Compound & Case & Method & Remark & Result \\
\hline
S + As system (two neutral atoms in free space) & lowest state found, classical two-body scattering using the repulsive portion of V(R), COM collision energy & scalar-relativistic CCSD(T) & not checked against measurements & elastic momentum-transfer cross section Q$_{m}$ at 100 eV 3.55 Å²; elastic momentum-transfer cross section Q$_{m}$ at 300 eV 2.04 Å²; elastic momentum-transfer cross section Q$_{m}$ at 1000 eV 1.03 Å² \\
Sc + Ba system (two neutral atoms in free space) & lowest state found, classical two-body scattering using the repulsive portion of V(R), COM collision energy & scalar-relativistic PBE0 & not checked against measurements & elastic momentum-transfer cross section Q$_{m}$ at 100 eV 4.90 Å²; elastic momentum-transfer cross section Q$_{m}$ at 300 eV 2.94 Å²; elastic momentum-transfer cross section Q$_{m}$ at 1000 eV 1.48 Å²; elastic momentum-transfer cross section Q$_{m}$ at 3000 eV 0.754 Å² \\
an isolated pair of neutral Ta and Tl atoms & lowest electronic state found, classical scattering by the repulsive part of the potential, by centre-of-mass energy & scalar-relativistic CCSD(T) & not checked against measurements & elastic momentum-transfer cross section Q$_{m}$ at 100 eV 5.87 Å²; elastic momentum-transfer cross section Q$_{m}$ at 300 eV 3.82 Å² \\
Fe + Zr system (two neutral atoms in free space) & lowest state found, classical two-body scattering using the repulsive portion of V(R), COM collision energy & scalar-relativistic PBE0 & not checked against measurements & elastic momentum-transfer cross section Q$_{m}$ at 100 eV 3.50 Å²; elastic momentum-transfer cross section Q$_{m}$ at 300 eV 2.31 Å²; elastic momentum-transfer cross section Q$_{m}$ at 1000 eV 1.34 Å²; elastic momentum-transfer cross section Q$_{m}$ at 3000 eV 0.697 Å² \\
Zn + Au system (two neutral atoms in free space) & lowest state found, classical two-body scattering using the repulsive portion of V(R), COM collision energy & scalar-relativistic MP2 & not checked against measurements & elastic momentum-transfer cross section Q$_{m}$ at 100 eV 4.66 Å² \\
Si + Cu system (two neutral atoms in free space) & lowest state found, classical two-body scattering using the repulsive portion of V(R), COM collision energy & scalar-relativistic r²SCAN & not checked against measurements & elastic momentum-transfer cross section Q$_{m}$ at 100 eV 2.84 Å²; elastic momentum-transfer cross section Q$_{m}$ at 300 eV 1.74 Å²; elastic momentum-transfer cross section Q$_{m}$ at 1000 eV 0.878 Å²; elastic momentum-transfer cross section Q$_{m}$ at 3000 eV 0.408 Å² \\
an isolated pair of neutral K and Tc atoms & lowest electronic state found, classical scattering by the repulsive part of the potential, by centre-of-mass energy & scalar-relativistic r²SCAN & not checked against measurements & elastic momentum-transfer cross section Q$_{m}$ at 100 eV 3.95 Å²; elastic momentum-transfer cross section Q$_{m}$ at 300 eV 2.42 Å²; elastic momentum-transfer cross section Q$_{m}$ at 1000 eV 1.29 Å²; elastic momentum-transfer cross section Q$_{m}$ at 3000 eV 0.630 Å² \\
an isolated pair of neutral Zr and Hg atoms & lowest electronic state found, classical scattering by the repulsive part of the potential, by centre-of-mass energy & scalar-relativistic PBE0 & not checked against measurements & elastic momentum-transfer cross section Q$_{m}$ at 100 eV 5.42 Å²; elastic momentum-transfer cross section Q$_{m}$ at 300 eV 3.48 Å²; elastic momentum-transfer cross section Q$_{m}$ at 1000 eV 2.02 Å²; elastic momentum-transfer cross section Q$_{m}$ at 3000 eV 1.12 Å² \\
O + Au system (two neutral atoms in free space) & lowest state found, classical two-body scattering using the repulsive portion of V(R), COM collision energy & scalar-relativistic LDA & not checked against measurements & elastic momentum-transfer cross section Q$_{m}$ at 100 eV 2.95 Å²; elastic momentum-transfer cross section Q$_{m}$ at 300 eV 1.83 Å²; elastic momentum-transfer cross section Q$_{m}$ at 1000 eV 0.969 Å²; elastic momentum-transfer cross section Q$_{m}$ at 3000 eV 0.472 Å² \\
Ni + Br system (two neutral atoms in free space) & lowest state found, classical two-body scattering using the repulsive portion of V(R), COM collision energy & scalar-relativistic LDA & not checked against measurements & elastic momentum-transfer cross section Q$_{m}$ at 100 eV 3.57 Å²; elastic momentum-transfer cross section Q$_{m}$ at 300 eV 2.31 Å²; elastic momentum-transfer cross section Q$_{m}$ at 1000 eV 1.29 Å²; elastic momentum-transfer cross section Q$_{m}$ at 3000 eV 0.660 Å² \\
Mg + Ar system (two neutral atoms in free space) & lowest state found, classical two-body scattering using the repulsive portion of V(R), COM collision energy & scalar-relativistic PBE0 & not checked against measurements & elastic momentum-transfer cross section Q$_{m}$ at 100 eV 3.11 Å²; elastic momentum-transfer cross section Q$_{m}$ at 300 eV 1.56 Å²; elastic momentum-transfer cross section Q$_{m}$ at 1000 eV 0.706 Å²; elastic momentum-transfer cross section Q$_{m}$ at 3000 eV 0.287 Å² \\
Cr + I system (two neutral atoms in free space) & lowest state found, classical two-body scattering using the repulsive portion of V(R), COM collision energy & scalar-relativistic MP2 & not checked against measurements; less sure, as one determinant describes the pair poorly & elastic momentum-transfer cross section Q$_{m}$ at 3000 eV 0.780 Å² \\
an isolated pair of neutral N and Cl atoms & lowest electronic state found, classical scattering by the repulsive part of the potential, by centre-of-mass energy & scalar-relativistic CCSD(T) & not checked against measurements & elastic momentum-transfer cross section Q$_{m}$ at 100 eV 2.01 Å²; elastic momentum-transfer cross section Q$_{m}$ at 300 eV 1.14 Å²; elastic momentum-transfer cross section Q$_{m}$ at 1000 eV 0.465 Å²; elastic momentum-transfer cross section Q$_{m}$ at 3000 eV 0.182 Å² \\
Cu + Re system (two neutral atoms in free space) & lowest state found, classical two-body scattering using the repulsive portion of V(R), COM collision energy & scalar-relativistic MP2 & not checked against measurements; less sure, as one determinant describes the pair poorly & elastic momentum-transfer cross section Q$_{m}$ at 100 eV 4.23 Å² \\
P + V system (two neutral atoms in free space) & lowest state found, classical two-body scattering using the repulsive portion of V(R), COM collision energy & scalar-relativistic ωB97M-V & not checked against measurements & elastic momentum-transfer cross section Q$_{m}$ at 100 eV 3.09 Å²; elastic momentum-transfer cross section Q$_{m}$ at 300 eV 1.86 Å²; elastic momentum-transfer cross section Q$_{m}$ at 1000 eV 0.857 Å²; elastic momentum-transfer cross section Q$_{m}$ at 3000 eV 0.382 Å² \\
Li + Re system (two neutral atoms in free space) & lowest state found, classical two-body scattering using the repulsive portion of V(R), COM collision energy & scalar-relativistic PBE0 & not checked against measurements & elastic momentum-transfer cross section Q$_{m}$ at 100 eV 2.08 Å²; elastic momentum-transfer cross section Q$_{m}$ at 300 eV 1.14 Å²; elastic momentum-transfer cross section Q$_{m}$ at 1000 eV 0.520 Å²; elastic momentum-transfer cross section Q$_{m}$ at 3000 eV 0.220 Å² \\